Simulation summary

Within r2SCAN+rVV10, the band of the umbrella of CH3 bonded to N (6 modes per cell) at the reacting site after the step Al-O-H* + Hf(NMe2)4 → Al-O-Hf(NMe2)3* + HNMe2 (earlier: AlMe3 monomer binds at O-H and loses Me as CH4, then H2O replaces the grafted group's Me with OH, releasing CH4 (twice)) on (101) surface of α-cristobalite SiO$_2$ with 4.9 Q³ silanols/nm² (cell covering 1.6 square nanometres) (remark: such values missed their lab check in r2SCAN+rVV10; the product may have lower forms) is found to have an intensity-weighted mean harmonic frequency of 1450 cm^-1 and a harmonic freq. (deuterated, H → D) of 1096 cm^-1.